Simulation summary

Task: estimate the DFT (PBEsol) result for WMn2B4 (space group Immm) (+4.5% biaxial strain in the (010) plane).
Answer: largest W–ligand distance in the first coordination shell 2.465 angstrom and relative change in the (010) interplanar spacing -2.952 %

Q: What does r2SCAN meta-GGA give for WTi2Al3 (space group Amm2) (-2.4% uniaxial strain along [001])?
A: The largest W–ligand distance in the first coordination shell is 2.866 angstrom and the avg. transverse strain εT is 0.969 %.